According to GGA-PBEsol, CsCl-type InPd (uniaxial [110] strain of -1.6%) has a cell volume per atom of 17.0 A^3/atom.
According to r²SCAN+D3(BJ)-ATM, scheelite-type scandium orthovanadate ((110) biaxial strain, ε = -1%) has an average high-frequency dielectric constant of 5.569 and an orientationally averaged refractive index in the long-wavelength limit of 2.360.
According to MACE-MPA-0+D3(BJ) (machine-learned potential), In3TlH4O4 in #1 has a G_VRH of 11.06 GPa, a Hill Young's modulus E_H of 29.82 GPa and a Hill-averaged Poisson ratio of 0.348.
At the DFT-LDA level, TlGeP in #156 (remark: without LO-TO splitting) shows an ω_max(Γ) of 353 cm^-1.
According to vdW-DF-C09, ZrCdAg2S4 in #121 ((100) biaxial strain, ε = -1.5%) (remark: doubtful: this method may have relaxed the cell to another structure than the given one) has a lowest zone-center optical phonon frequency (negative if imaginary) of 12.92 cm^-1.
At the PBEsol0 level, AlIn4PAs4 in #160 (uniaxial [11-20] strain of -1%) shows a calculated min. direct gap of 1.554 eV, a strain energy of 0.756 meV per atom and a uniaxial stress σ (positive in tension) of -0.941 GPa.
According to r²SCAN, PbGe3Te8 in #89 has a formation enthalpy of 0.07 eV atom⁻¹.
At the r²SCAN level, HfTi2C in #194 (fixed Ti2AlC cell) shows an electron-phonon resistivity at 300 K of 33.4 μΩ cm.